Compound; Case; Theory; Remark; Principal ⁹Be hyperfine value (smallest in size) [MHz]; Principal ⁹Be hyperfine value (middle in size) [MHz]; Principal ⁹Be hyperfine value (largest in size) [MHz]
GaN (gallium nitride); beryllium substituting for gallium, charge 0, spin 1/2, about C3v symmetry, nucleus: Be with 3 N at 1.71 Å, part of the defect, 2.65 Å from the atom with the most spin; HSE06; -; 0.26; 1.96; 1.96
diamond (carbon); substitutional beryllium next to a carbon interstitial, charge -1, spin 1/2, about C1 symmetry, nucleus: Be with 5 C at 1.59 to 1.82 Å, part of the defect, 1.59 Å from the atom with the most spin; HSE06; this charge is never the stable one; 1.05; 3.18; 4.86